DFT results

Mg2Cu5 (space group I4/mmm), +3% biaxial strain in the (001) plane; PET-MAD-S 1.6 (machine-learned potential); strain energy per atom: 6.014 meV per atom; average in-plane stress (tensile positive): 2.491 GPa
BaCaSb<sub>4</sub> (space group Pm), +0.8% equibiaxial strain in (001); PBE; strain energy per atom: 0.705 meV per atom; average in-plane stress (tensile positive): 0.429 GPa
InGaAs2 (space group P3m1), +1.6% biaxial strain in the (0001) plane; r2SCAN; strain energy per atom: 5.532 meV per atom; average in-plane stress (tensile positive): 2.101 GPa
HfPtS<sub>2</sub>Te<sub>2</sub>, 2D form, uniaxial strain of +0.75% parallel to the shortest primitive vector; PBE; strain energy per atom: 0.410 meV per atom; in-plane uniaxial stress (+ tensile, − compressive): 0.442 N/m